{"formula": "NaSnS2", "sg": "P4/mmm", "xc": "PBE", "remark": "doubtful: it includes the strain energy of another functional's geometry", "energy relative to the R-3m order [meV/atom]": 68.39}